Formula & Symmetry & Functional & Average plasma frequency ω_p [eV] \\
\hline
tetragonal LiCuTi₂O₃ & P4/mmm, No. 123 & r²SCAN, from the Fermi surface & 4.31 \\
monoclinic Hf₂SeBr₅ & Cm, No. 8 & r²SCAN, from the Fermi surface & 1.96 \\
Nb2PTe2 & P63/mmc & r²SCAN+rVV10, from the Fermi surface & 2.63 \\
monoclinic CoPdTe₄ & C2/m, No. 12 & r²SCAN+rVV10, from the Fermi surface & 4.14 \\